First-principles data

Task: estimate the rev-vdW-DF2 result for an ordered monolayer of the phosphonic acid C2H7O3P (R-PO(OH)2 → RPO3H* + ½ H2, R = ethyl) on bare Cu(100) (3.94 molecules per nm², 1 per cell) (remark: this kind of calculation missed its lab check; such changes were mostly too negative).
Answer: work function shift relative to the uncoated surface -1.31 eV

Q: What does r2SCAN+rVV10 on rev-vdW-DF2 geometries give for an ordered monolayer of the aminosilane C6H17NSi (O-H* + R-SiMe2(NMe2) → O-SiMe2R* + HNMe2, R = ethyl) on hydroxylated (0001) surface of α-Al$_{2}$O$_{3}$ with a bridging OH coverage of 15.3 per nm² (coverage 3.41 molecules nm⁻², 2 per surface cell) (remark: this kind of calculation missed its lab check; such changes were mostly too negative)?
A: The ΔΦ (vacuum level shift, no band bending) is 0.56 eV.

Task: estimate the r2SCAN+rVV10 on rev-vdW-DF2 geometries result for an ordered monolayer of the alcohol C4H10O (R-OH → RO* + H*, R = butyl, H* on a surface anion) on bare monoclinic HfO$_{2}$(001) substrate (coverage 2.53 molecules nm⁻², 2 per surface cell) (remark: this kind of calculation missed its lab check; such changes were mostly too negative).
Answer: ΔΦ (vacuum level shift, no band bending) -1.14 eV